Computed values

orthorhombic Mn3BC [Cmcm], double counting: fixed, bands: pbesol, kelvin: 600
functional: PBEsol+DMFT at 600 K with a fixed double counting, paramagnetic
gap in the paramagnetic DMFT spectral function: 0.0 eV
m*/m_band (DMFT): 3.65
DMFT Sommerfeld coefficient per mole of formula units: 70.0 mJ/(mol K²)
largest long-lived local moment along one axis in paramagnetic DMFT: 1.73 μB
maximum instantaneous local moment along a single axis (DMFT): 2.54 μB

monoclinic Cr5ZnN2 [C2/m], double counting: following, bands: r2scan, kelvin: 600
functional: r²SCAN+DMFT at 600 K, paramagnetic
gap in the paramagnetic DMFT spectral function: 0.0 eV
long-time μ_loc (DMFT): 1.15 μB
instantaneous local moment from dynamical mean-field theory: 2.42 μB

trigonal LiSr6Ca4Cr6O26 [P-3], double counting: following, bands: pbesol, kelvin: 600
functional: PBEsol+DMFT at 600 K, paramagnetic
gap in the paramagnetic DMFT spectral function: 0.0 eV
m*/m_band (DMFT): 1.85
DMFT Sommerfeld coefficient per mole of formula units: 284.2 mJ/(mol K²)
largest long-lived local moment along one axis in paramagnetic DMFT: 0.82 μB
maximum instantaneous local moment along a single axis (DMFT): 1.75 μB

CsMgMnBi2 [P42/mmc], double counting: fixed, kelvin: 600
functional: PBEsol+DMFT at 600 K with a fixed double counting, paramagnetic
gap in the paramagnetic DMFT spectral function: 0.0 eV
largest long-lived local moment along one axis in paramagnetic DMFT: 3.90 μB
maximum instantaneous local moment along a single axis (DMFT): 4.03 μB

monoclinic Ti2MnNiSi2 [P2_1/m], double counting: fixed, bands: pbesol, kelvin: 600
functional: PBEsol+DMFT at 600 K with a fixed double counting, paramagnetic
gap in the paramagnetic DMFT spectral function: 0.0 eV
m*/m_band (DMFT): 2.35
DMFT Sommerfeld coefficient per mole of formula units: 31.6 mJ/(mol K²)
long-time μ_loc (DMFT): 1.48 μB
instantaneous local moment from dynamical mean-field theory: 2.42 μB

trigonal K3LiMgTi4Te9 [P3m1], double counting: fixed, kelvin: 600
functional: PBEsol+DMFT at 600 K with a fixed double counting, paramagnetic
gap in the paramagnetic DMFT spectral function: 0.0 eV
m*/m_band (DMFT): 2.00
DMFT Sommerfeld coefficient per mole of formula units: 125.1 mJ/(mol K²)
largest long-lived local moment along one axis in paramagnetic DMFT: 0.85 μB
maximum instantaneous local moment along a single axis (DMFT): 1.68 μB

orthorhombic CrTh2N3 [Immm], j: 0.4, double counting: following, bands: pbesol, kelvin: 600
functional: PBEsol+DMFT at 600 K with J = 0.4 eV, paramagnetic
gap in the paramagnetic DMFT spectral function: 0.0 eV
m*/m_band (DMFT): 2.35
DMFT Sommerfeld coefficient per mole of formula units: 24.8 mJ/(mol K²)
largest long-lived local moment along one axis in paramagnetic DMFT: 1.25 μB
maximum instantaneous local moment along a single axis (DMFT): 2.13 μB

rhombohedral Ni5H4 [R-3m]
functional: PBEsol+DMFT at 600 K with a fixed double counting, paramagnetic
gap in the paramagnetic DMFT spectral function: 0.0 eV
m*/m_band (DMFT): 1.60
DMFT Sommerfeld coefficient per mole of formula units: 14.3 mJ/(mol K²)
maximum instantaneous local moment along a single axis (DMFT): 1.02 μB
largest long-lived local moment along one axis in paramagnetic DMFT: 0.20 μB

tetragonal Y3Fe4B4H2 [I4/mmm], double counting: fixed, bands: pbesol, kelvin: 600
functional: PBEsol+DMFT at 600 K with a fixed double counting, paramagnetic
gap in the paramagnetic DMFT spectral function: 0.0 eV
m*/m_band (DMFT): 1.79
DMFT Sommerfeld coefficient per mole of formula units: 61.8 mJ/(mol K²)
largest long-lived local moment along one axis in paramagnetic DMFT: 0.69 μB
maximum instantaneous local moment along a single axis (DMFT): 1.87 μB

Sr3La3CoPd5As6 [P31m], double counting: fixed, bands: r2scan, kelvin: 600
functional: r²SCAN+DMFT at 600 K with a fixed double counting, paramagnetic
gap in the paramagnetic DMFT spectral function: 0.0 eV
largest long-lived local moment along one axis in paramagnetic DMFT: 1.42 μB
maximum instantaneous local moment along a single axis (DMFT): 1.68 μB

cubic Fe3Rh4Cd [Im-3m], double counting: fixed, bands: r2scan, kelvin: 600
functional: r²SCAN+DMFT at 600 K with a fixed double counting, paramagnetic
gap in the paramagnetic DMFT spectral function: 0.0 eV
largest long-lived local moment along one axis in paramagnetic DMFT: 2.88 μB
maximum instantaneous local moment along a single axis (DMFT): 3.03 μB

tetragonal CrTiTaS2 [I4mm], double counting: fixed, bands: pbesol, kelvin: 600
functional: PBEsol+DMFT at 600 K with a fixed double counting, paramagnetic
gap in the paramagnetic DMFT spectral function: 0.0 eV
m*/m_band (DMFT): 1.14
DMFT Sommerfeld coefficient per mole of formula units: 4.0 mJ/(mol K²)
long-time μ_loc (DMFT): 0.08 μB
maximum instantaneous local moment along a single axis (DMFT): 1.73 μB